With DD-RSH-CAM, we obtain for interstitial Na in BN in F-43m (remark: the carriers may be the host's own; a lower state may be missing; this method missed its lab check on levels) a zero phonon line (hole capture at charge 0) of 5.27 eV, a relaxation energy (hole capture at charge 0) of 1.64 eV, a mean phonon energy (hole capture at charge 0) of 84 meV, a lower bound on the Huang Rhys factor (hole capture at charge 0) of 19.4, a classical barrier to nonradiative capture (hole capture at charge 0) of 2.01 eV and an emission peak if radiative (hole capture at charge 0) of 3.63 eV.
Calculations on Al on Ga's site next to interstitial O in InGaZnO4 in P2/m (Ga and Zn ordered in rows, charge +1, spin 1/2, about Cs symmetry, nucleus: O with 1 O at 1.31 Å and 2 In at 2.27 Å, part of the defect, 1.31 Å from the atom with the most spin) with r2SCAN on HSE06 geometries (remark: in a test radical the isotropic part was over 25% off the all-electron value) yield an isotropic ¹⁷O hyperfine coupling a of -54.8 MHz and an axial ¹⁷O hyperfine coupling b (A∥ = a + 2b) of -72.4 MHz.
With RPBE//rev-vdW-DF2, we obtain for the Co(CH2CHCH2) adsorbate on the Co/Si-terminated CoSi(100) facet (remark: the same calculation in rev-vdW-DF2 missed its lab check) a formation energy (against Co(s), CH4(g) and H2(g)) of 3.34 eV.
Calculations on LaPt2B in P6_222 (r2SCAN lattice parameters and atomic positions) with PBEsol + Boltzmann transport with a constant mean free path (remark: the same calculation in r2SCAN missed its lab check; a component's sign depends on the scattering that is assumed) yield an ordinary weak-field Hall coefficient at 295 K (negative if electron-like) (field along a) of 0.584 ×10⁻¹⁰ m³/C, an ordinary weak-field Hall coefficient at 295 K (negative if electron-like) (field along c) of -20.4 ×10⁻¹⁰ m³/C and an ordinary weak-field Hall coefficient at 295 K (negative if electron-like) (averaged over directions) of -6.40 ×10⁻¹⁰ m³/C.
Calculations on N on O's site next to interstitial Na in alpha-quartz SiO2 in P3221 (charge 0, atom: N with 2 Si at 1.63 Å and 1 Na at 2.32 Å, part of the defect) with HSE06 ΔSCF on r2SCAN geometries (remark: such values missed their lab check) yield a core-level N 1s binding-energy shift (relative to N on O's site at charge -1) of 1.31 eV.
Calculations on the dissociation of gaseous ZrHCl⁺ into ZrH and Cl⁺ with ωB97M-V//ωB97X-D3(BJ) (remark: not checked against measurements; a ground state's spin is unsure) yield a dissociation energy at 0 K of 11.24 eV.
Calculations on a surface O atom (bonded to Hf, and to Ta of the adsorbate; 0.1 Å above the adsorbate-free surface's top heavy atom) beside reacted Ta(NMe2)5 (turned into C10H31N5Ta (with H from the slab, on Hf and O)) on hydroxylated monoclinic HfO2(-111) surface (2.3 terminal OH/nm², 2.3 bridging OH/nm²) (surface coverage 0.76 nm⁻²) with r2SCAN ΔSCF on r2SCAN+rVV10 geometries (remark: its lab check passed, but had no case like this; other products may be lower) yield a core-level O 1s binding energy (from the vacuum level of the adsorbate-free surface, calibrated to one measured line) of 534.42 eV, a core-level O 1s binding-energy shift (relative to the substrate's own line) of -0.79 eV, an initial-state part of the O 1s shift (relative to the substrate's own line) of -0.62 eV and a final-state (screening) part of the O 1s shift (relative to the substrate's own line) of -0.17 eV.
Calculations on a Ge atom (bonded to 4 H) of intact adsorbed GeH4 on p(2×1)-O/Mo(110) (0.5 ML, threefold hollow) (surface coverage 0.89 nm⁻²) with PBEsol ΔSCF on r2SCAN+rVV10 geometries (remark: not checked against measurements; a 3p hole stands in for the 3d one; at best metastable, as a reacted form is lower) yield a core-level Ge 3d5/2 binding-energy shift (relative to Ge bonded to 4 H in gaseous GeH4, after adding the adsorbate-free surface's work function) of -1.58 eV.
With DFT-r2SCAN, we obtain for wurtzite ZnO alloyed with Mg at 66.7% of the cation sites (single-domain (0001) epitaxial film, +2% biaxial strain, alloy modeled by one Mg32Zn16O48 SQS) (remark: the same calculation in r2SCAN+rVV10 missed its lab check) a piezoelectric constant d33,f of a clamped film (along its normal) of 20.80 pm/V.
With LC-ωPBE-D3(BJ)/SMD//B3LYP-D4, we obtain for the reaction of the silicon oxynitride model cluster Si(OSiH3)2(OH)-NHSiH3 with HF in water to break the Si–N bond (associative attack at 1 molar etchant, with 3 more water molecules included explicitly) (remark: this method missed its lab check; in ωB97M-V/SMD it lies below a neighboring minimum, so is no barrier from that side) a Gibbs energy of the second transition state relative to the separated reactants (H transfer, 25 °C) of 46.2 kJ/mol.
Calculations on Al diffusion via vacancies in Ti in P6_3/mmc (Ti-site substitutional–vacancy pair, vacancy also on the Ti site) with DFT-r2SCAN yield a magnetic moment of Al (in the lowest state) of 0.0 μB, a relaxation volume (in the lowest state) of -8.6 Å³ and a shortest Al-Ti distance (in the lowest state) of 2.82 Å.
Calculations on the gas-phase ion-pair formation e⁻ + RhMeF → RhMe⁺ + F⁻ + e⁻ with r2SCAN-D4//ωB97X-D3(BJ) (remark: not checked against measurements) yield a thermochemical threshold energy at 0 K of 8.69 eV.